DFT results

Q: What does r2SCAN+U and HSE06 give for CaLaFeTaO6 in Pc?
A: The high-frequency dielectric constant is 4.33, the ε0 − ε∞ is 20.3, the refractive index is 2.08, the birefringence is 0.025, the electronic zero-frequency reflectivity R(0) is 0.123 and the electronic polarizability is 15.8 Å³ per formula unit.